{"formula": "pristine copper (111) substrate", "case": "surface Cu atom (bonded to H and 9 Cu; level with the adsorbate-free surface's top heavy atom; one of 4 alike) beside the adsorbed product of the step H2 → H* + H* (H2 dissociates at a bond to H), coverage 1.14 × 10¹⁴ cm⁻²", "xc": "RPBE ΔSCF on r2SCAN+rVV10 geometries", "remark": "the product may have lower forms", "core-level Cu 2p3/2 binding energy (from the Fermi level, calibrated to one measured line) [eV]": 932.72, "core-level Cu 2p3/2 binding-energy shift (relative to the substrate's own line) [eV]": -0.09}